Calculated properties

triclinic Al5As3InP3 (No. 1)
functional: PBEsol
remark: doubtful: it includes the strain energy of another functional's geometry
mixing energy relative to Al2PAs and In2PAs in the Cm structure: 5.264 meV per atom

monoclinic AlAs3In5P3 (No. 8)
functional: PBE
mixing energy relative to Al2PAs and In2PAs in the Cm structure: 6.391 meV per atom